Calculations on the gas-phase dissociative electron attachment e⁻ + SbCl2(OtBu) → SbCl(OtBu) + Cl⁻ with ωB97M-V//ωB97X-D3(BJ) (remark: not checked against measurements) yield a thermodynamic threshold energy at 0 K of -0.09 eV.